Simulation summary

At the r2SCAN+U level, a random solid solution of FeCrO$_3$ in No. 167 shows a mean sizes of spin moments in atomic spheres (Fe) of 3.89 μB, a mean sizes of spin moments in atomic spheres (Cr) of 2.35 μB and a mean sizes of spin moments in atomic spheres (O) of 0.07 μB. According to r²SCAN, a random solid solution of V$_3$Si$_{0.5}$Sn$_{0.5}$ in No. 223 has a mean sizes of spin moments in atomic spheres (V) of 0.47 μB.